interstitial O near the interface in model 2 of a-SiO2 on a-InGaZnO4 (depth of 5.2 Å in amorphous InGaZnO4 from interface 2, 1 O neighbor(s) in charge state +2, 1 Si and 2 Zn neighbor(s) in charge state -2) was studied in HISS (remark: one site in one model; the defect moves or rebonds away from this site; its depth differs with its charge; the same calculation in HSE06 missed its lab check), where its E_t − E_v (+1/0), a-InGaZnO4 equals 1.65 eV and its E_t − E_v (0/-2), a-InGaZnO4 equals 2.09 eV.